DFT results

We ran DFT (PBEsol) on ordered TiSn0.5Ge0.5O4 (Cmm2) (cell parameters taken from Si2SnGeO8) and found that its theoretical min. direct gap is 1.861 eV. When Cs2FCl (P4/mbm) is calculated with DFT-LDA, the theoretical min. direct gap is 4.838 eV.